DFT results

crystal	case	theory	remark	defect level (+1/0) above EV of 4H-SiC [eV]
carbon in place of silicon close to where SiO2 meets the polar surfaces of the 4H polytype of SiC	2.3 Å into the amorphous SiO2 from interface 2, the C face, (000-1), of 4H-SiC against SiO2, at a site bonded to 4 O	r2SCAN meta-GGA	one site in one model; one charge is only metastable; includes a wider rearrangement of the stack; the same calculation in HSE06 missed its lab check	-0.40